Computed values

PET-OMAD-S+D3(BJ) (machine-learned potential) run on PbSnP2 (R3m) finished: cell volume per atom = 28.4 Å^3/atom